Crystal, Space group, System, Theory, Substitution energy E_sub [eV]
RhSn₂, No. 225, "Al substituting for Sn, substituted fraction x = 1/16", r2SCAN+SOC, -0.29